DFT results

Compound; System; Method; Remark; Result
MeSH adsorbed on bare monoclinic WO3(001); coverage 0.92 per nm², intact; r²SCAN+rVV10; not checked against measurements; electronic adsorption energy ΔE_ads, exothermic negative -1.09 eV
adsorbed Mo(C6H6)2 on amorphous Al2O3 at an OH coverage of 7.2 groups per nm²; coverage 0.90 per nm², intact; RPBE-D3//r²SCAN+rVV10; "not checked against measurements; one small patch, and a learned potential made the glass; the surface is metastable, as it has a lower form"; electronic adsorption energy ΔE_ads, exothermic negative -0.94 eV
SiH3(NiPr2) on free-standing graphene; coverage 0.77 per nm², intact; r²SCAN+rVV10; not checked against measurements; electronic adsorption energy ΔE_ads, exothermic negative -0.54 eV
BF3 on mono-H-terminated Si(100)-(2×1), both dimer atoms carrying one H each; coverage 0.85 per nm², intact; ωB97M-V//r²SCAN+rVV10; not checked against measurements; electronic adsorption energy ΔE_ads, exothermic negative -0.23 eV
Al(NMe2)3 adsorbed on Ru(0001), with a quarter layer of O in hcp hollows (2×2); coverage 0.99 per nm², intact; rev-vdW-DF2; "not checked against measurements; counts from the monomer, though the vapour can be largely dimers"; electronic adsorption energy ΔE_ads, exothermic negative -2.89 eV
SiI3N(C(CH3)(NCH3))(CH3) adsorbed on Co/Si-terminated CoSi(100); -; r²SCAN+rVV10//rev-vdW-DF2; "the same calculation in rev-vdW-DF2 missed its lab check; a lower, chelated state may have been missed; some starts fell apart, so it may be short-lived; the slab's lower magnetic state isn't used"; "adsorbate binding energy (negative = attractive) -2.27 eV; formation energy, gas references CH4, NH3, SiH4, HI and H2 0.07 eV"
PF3* on the Si-terminated hexagonal MoSi2(10-11) surface; -; RPBE//rev-vdW-DF2; the same calculation in rev-vdW-DF2 missed its lab check; "adsorbate binding energy (negative = attractive) -0.39 eV; formation energy referenced to gas-phase HF, PH3 and H2 -1.41 eV"
dicobalt hexacarbonyl tert-butylacetylene adsorbed on α-cristobalite SiO2(101) with 4.9 Si-CH3 per nm²; coverage 0.61 per nm², intact; r²SCAN+rVV10; not checked against measurements; electronic adsorption energy ΔE_ads, exothermic negative -0.57 eV
AlMe2(OiPr) adsorbed on bare Ge(100), with buckled dimers (p(2×2)); coverage 0.78 per nm², intact; r²SCAN+rVV10; "this method missed its lab check; counts from the monomer, though the vapour can be largely dimers"; electronic adsorption energy ΔE_ads, exothermic negative -2.06 eV
NHNH on Mo(110); -; optB88-vdW//rev-vdW-DF2; the same calculation in rev-vdW-DF2 missed its lab check; "adsorbate binding energy (negative = attractive) -3.67 eV; formation energy (reference species: NH3(g), H2(g)) -0.49 eV"
SiCl4 on the clean wurtzite ZnO(10-10) surface; coverage 0.75 per nm², intact; r²SCAN+rVV10; "not checked against measurements; at best metastable, as a reacted form is lower in r2SCAN+rVV10"; electronic adsorption energy ΔE_ads, exothermic negative -0.72 eV
TiCl4 adsorbed on bare rutile-phase TiO2(110); coverage 0.87 per nm², intact; rev-vdW-DF2//r²SCAN+rVV10; "not checked against measurements; depends on the slab's thickness; at best metastable, as a reacted form is lower in r2SCAN+rVV10"; electronic adsorption energy ΔE_ads, exothermic negative -0.61 eV
c-[CH2CH2CH2CH2CH2] adsorbed on MnP-structured RhSi(011) with Si termination (axis order b < a < c); -; RPBE//rev-vdW-DF2; the same calculation in rev-vdW-DF2 missed its lab check; "adsorbate binding energy (negative = attractive) 0.29 eV; formation energy (reference species: CH4(g), H2(g)) 4.39 eV"
WCl6 adsorbed on the hydroxylated monoclinic HfO2 (-111) surface (2.3 terminal OH/nm² and 2.3 bridging OH/nm²); coverage 0.76 per nm², intact; ωB97M-V//r²SCAN+rVV10; "not checked against measurements; at best metastable, as a reacted form is lower in r2SCAN+rVV10; a bond of the surface opens"; electronic adsorption energy ΔE_ads, exothermic negative -1.78 eV
HfCp(NMe2)3 adsorbed on bare RuO2(110); coverage 0.85 per nm², intact; rev-vdW-DF2; "the same calculation in r2SCAN+rVV10 missed its lab check; at best metastable, as a reacted form is lower in r2SCAN+rVV10"; electronic adsorption energy ΔE_ads, exothermic negative -2.17 eV
atomic O adsorbed on Ir(111), with a quarter layer of O in fcc hollows (2×2); coverage 0.98 per nm²; rev-vdW-DF2; not checked against measurements; "electronic adsorption energy ΔE_ads, exothermic negative -4.69 eV; ΔE_ads relative to ½ O2(g) -1.61 eV"